Simulation summary

Calculations on ordered Sc$_{0.5}$In$_{0.5}$N [No. 123] with LDA (remark: doubtful) yield a hole effective mass m$_{h}$* harmonically averaged over directions of 0.515 m_e.
Calculations on a substitutional Ba impurity at the Rb site in RbBr [No. 71] (under +3% of biaxial strain in the (110) plane, 1 in 16) with SevenNet-0+D3(BJ) (machine-learned potential) yield a substitution energy E$_{sub}$ of -1.41 eV.
Calculations on a (0001)-oriented film of Zn (about 7 Å thick, with Ga for the outermost Zn) with r2SCAN+D3(BJ) yield a mean density of states in a window of roughly ±0.2 eV centred on E$_{F}$ of 0.404 states/eV per atom.
With PBE, we obtain for Ge$_{2}$SiN$_{4}$ [No. 122] a calculated max. energy gap near E$_{F}$ of 2.678 eV and a calculated energy of the lowest unoccupied state relative to the highest occupied state of 2.678 eV.
Calculations on a neutral Tl antisite on the Rb site in RbTlTe [No. 62] (24-atom cell, from the pure elements) with PET-MAD-S 1.6 (machine-learned potential) yield a formation energy of 1.53 eV.
With PET-MAD-S 1.6 (machine-learned potential), we obtain for Zr$_{4}$CN [No. 65] a ΔE$_{f}$ of -1.09 eV per atom.
Calculations on a nanosheet of SnGeBi$_{4}$Te$_{8}$ [No. 8] (1 layer) with PBE+D3(BJ) (remark: doubtful) yield an E$_{vac}$ − E$_{CBM}$ of 4.83 eV.
Calculations on a sheet of BiSbSe3 [R3m] (2 layers) with PBE+D3(BJ) (remark: doubtful) yield an E$_{vac}$ − E$_{CBM}$ of 4.96 eV.
With PBEsol, we obtain for MoTi [Pm-3m] a mean density of states in a window of roughly ±0.2 eV centred on E$_{F}$ of 1.669 states/eV per atom and an average Fermi velocity of 4.375 10⁵ m/s.
Calculations on Li2ClF [P4/mmm] with PBEsol+D3(BJ) yield a calculated E$_{g}$^dir of 6.380 eV.
Calculations on the (11-20) surface plane of ordered ZnS$_{0.6}$Se$_{0.4}$ [No. 160] (7.7 Å film) with PBE (remark: doubtful: it includes the strain energy of another functional's geometry) yield a γ$_{surf}$ of 0.32 J m⁻².
Calculations on the (100) surface plane of MnFeNi$_{2}$ [No. 119] (3.6 Å film) with PBE yield a mean nearest-neighbour distance of 2.392 angstrom, a slab thickness between the outermost nuclei of 2.548 angstrom and a minimum nearest-neighbour distance of 2.364 angstrom.